Computed values

[HSE06 hybrid DFT] Co1 Mn1 O6 Y2 (space group P2_1/c): calculated E_gap = 2.63 eV
[HISS] Fe5 Mn3 Nb8 (space group Pm-3m): calculated E_gap = 0.00 eV
[HSE06+D3(BJ)] S2 Sn1 Te2 Zr1 (space group Pm): calculated E_gap = 0.00 eV
[r2SCAN meta-GGA] Nb1 Si6 W2 (110) surface (space group I4/mmm), d_slab = 4.5 Å: calculated E_gap = 0.00 eV